DFT results

1. gaseous GeS, name: germanium monosulfide: binary-encounter-Bethe (BEB) theory on Hartree-Fock orbitals with an ωB97M-V threshold (remark: not checked against measurements) energy of the electron-impact ionisation cross-section maximum 53 eV
2. amorphous SiO₂ with 4.1×10¹⁴ OH/cm², HfI4 adsorbed, slab cell with a surface area of 1.45 nm²: HSE06-D3(BJ)//r2SCAN+rVV10 (remark: not checked against measurements; one patch of a glass that a learned potential made; the reference surface relaxed to a lower form; the slab has a lower form) molecular E_ads, negative for exothermic adsorption -1.64 eV
3. amorphous HfO2 between W(110) electrodes, O atom (bonded to 1 Hf at 2.04 Å and 3 W at 2.09 to 2.16 Å; 1.2 Å outside the electrode's outer plane) in a stack: r2SCAN (remark: one small model of the interface; the stack has a lower, rebuilt form) ground-state Bader charge of O -1.33 e
4. bare (110) face of molybdenum, reaction MoO2Br2 → MoO2Br* + Br* at a full inhibitor layer of acetic acid (bound by AcOH → C2H3O* + O* + ½ H2; 3.9 per nm²), less one molecule per cell,, slab cell with a surface area of 1.54 nm²: r2SCAN+rVV10 (remark: an unconfirmed saddle) shorter reacting Mo-Br distance at the transition state 3.08 angstrom, reacting Mo-Br distance at the transition state (longer of two) 3.54 angstrom, distance between the two reacting molybdenum atoms at the transition state 4.23 angstrom
5. amorphous phase of In-Ga-Zn-O with 2:2:1 cation stoichiometry, O atom (of a hydroxyl; neighbours In at 2.20 Å (which has 5 O), In at 2.32 Å (4 O), In at 2.33 Å (6 O); H at 1.021 Å; 1.02 Å from the defect) at interstitial H (charge -1; as a hydroxyl; nearest metals In at 2.5 Å, In at 2.7 Å, Ga at 2.8 Å, In at 2.8 Å and In at 2.9 Å): HSE06 ΔSCF on r2SCAN geometries (remark: a learned potential made the glass; metals trap two of the electrons, and in HSE06 such forms are almost never as stable as charge +1; without the cell's charged background, about 0.2 eV higher per unit of positive charge) O 1s chemical shift in binding energy, referenced to the average of all O sites in the defect-free film 0.76 eV
6. Mg+Ti co-substituted AlN in the zinc blende structure (cation site fractions: Mg 8.33%, Ti 8.33%), zero external stress, random alloy modelled by one Al₄₀Mg₄Ti₄N₄₈ SQS: r2SCAN+rVV10 (remark: not checked against measurements) energy above the wurtzite phase 43.5 meV per formula unit
7. β-Si₃N₄(0001) with a mixed termination of 6.0 NH₂ nm⁻² and 6.0 NH nm⁻², etch step (*N)2SnF2 + H2O(g) → (*N)SnF2(OH) + *NH (H2O breaking the Sn-N back bond; once the site has reacted with 1 HF; Sn in place of the reacting Si atom; the site also has a dative bond to *NH2), 1.50 nm² slab model: rev-vdW-DF2//r2SCAN+rVV10 (remark: r2SCAN+rVV10 missed its lab check on barriers; a higher saddle may lie on the way) ΔE‡ relative to the adsorbed reactants 1.20 eV, ΔETS vs. isolated reactants 0.62 eV, Ea (reverse) 0.98 eV
8. intermetallic Al₃Sc (space group Pm3̄m), isolated [100] wire in vacuum, 1.3 nm in diameter,, longitudinal transport at 300 K, one 32-atom Al₂₄Sc₈ unit per period, from projections onto atom-centered spheres: r2SCAN relative contribution of under-coordinated atoms to the ballistic conductance 69.0 %
9. corundum (Al₂O₃), missing oxygen atom, charge state 0: r2SCAN (remark: such values missed their lab check) ΔEB(O 1s) relative to the perfect crystal (initial state, mean of 2 atoms 2.5 Å from the defect centre) 0.18 eV, ΔEB(O 1s) relative to the perfect crystal (initial state, mean of 2 atoms 2.6 Å from the defect centre) 0.09 eV, ΔEB(O 1s) relative to the perfect crystal (initial state, mean of 4 atoms 2.7 Å from the defect centre) 0.04 eV, ΔEB(O 1s) relative to the perfect crystal (initial state, mean of 4 atoms 2.9 Å from the defect centre) 0.00 eV, ΔEB(O 1s) relative to the perfect crystal (initial state, mean of 2 atoms 3.8 Å from the defect centre) -0.12 eV
10. SiF₄(a) → SiF₃(a) + F(a) on the Ir(111) facet: rev-vdW-DF2 (remark: this method missed its lab check) activation barrier relative to the adsorbed reactant 0.98 eV, transition-state energy referenced to the vapor-phase reactant 0.77 eV
11. the reaction Ru(C2H5)Cp(CO)2* → RuCp(CO)2* + C2H5* on Ru(0001): rev-vdW-DF2 (remark: this method puts whole depositions too far uphill) ΔEr (each adsorbed species calculated separately) -1.15 eV
12. the reaction CH3CH(CH2)OH* → CH3C(CH2)OH* + H* on Rh(111): harmonic transition-state theory on r2SCAN+rVV10//rev-vdW-DF2 (remark: the same calculation in rev-vdW-DF2 missed its lab check on barriers; the slab's lower magnetic state isn't used) base-10 logarithm of the forward reaction rate constant in s⁻¹ at 200 °C 9.7, base-10 logarithm of the forward reaction rate constant in s⁻¹ at 300 °C 10.4, base-10 logarithm of the forward reaction rate constant in s⁻¹ at 400 °C 10.8, lg(k_rev/s⁻¹) at 300 °C, site-normalised, unit coverages 5.7
13. bare W(110), Cl atom (bonded to 3 W of the surface) of reacted SiMe3Cl (split into C3H9Si (on W) and Cl (on W)), coverage 0.88 per nm²: r2SCAN on r2SCAN+rVV10 geometries (remark: other products may be lower) ground-state Bader charge of Cl -0.66 e, q_Bader(Cl) with the core hole (hole charge included) -0.14 e, ΔN_Bader of the adsorbate (core-hole state minus ground state, overestimates charge transfer) 0.52
14. Si-H cleavage reaction between the OH⁻ anion and SiGe in aqueous media (cluster model: SiH(GeH₃)F-H), 1 M etchant, 3 more waters treated explicitly, associative channel: DLPNO-CCSD(T)/CBS//B3LYP-D4 plus ωB97M-V/SMD solvation (remark: this method missed its lab check; in ωB97M-V/SMD it lies below a neighboring minimum, so is no barrier from that side) ΔG(separated reactants → H-transfer TS3) at 25 °C 14.6 kJ mol⁻¹
15. freestanding Hf₀.₅Zr₀.₅O₂ membrane with (001) faces and 6 cation layers, derived from the tetragonal P42/nmc polymorph, Miller indices referred to a 3.6 × 3.6 × 5.2 Å cell, alternating Hf and Zr planes, 2 HF adsorbed per 26 Å² cell on each surface: LDA on r2SCAN+rVV10 geometries (remark: not checked against measurements; it may have no barrier to the lower form; only metastable) specific surface energy (mean of both faces, relative to the crystal and free HF at 0 K) -0.9 J/m², excess energy over the bulk monoclinic (P21/c) polymorph and free HF molecules at 0 K -145.4 meV per cation, adsorption energy per HF relative to the bare film (negative if favorable) -2.053 eV
16. 180° ferroelectric domain wall lying in the (112̄0) plane of wurtzite CdSe, inversion domain wall, armchair type: HSE06 on r2SCAN+rVV10 geometries (remark: not checked against measurements) domain wall formation energy per unit area 101.7 mJ/m², energy barrier for domain-wall motion by one step, per unit area 92.7 mJ/m²